DFT results

With r2SCAN on r2SCAN+rVV10 geometries, we obtain for a surface W atom (bonded to 10 W, and to O of the adsorbate; 0.2 Å above the adsorbate-free surface's top heavy atom) beside intact adsorbed benzaldehyde on bare W(110) (coverage 0.88 per nm²) a ground-state Bader charge of W of 0.47 e and a final-state Bader charge of W, including the core-hole charge of -0.09 e.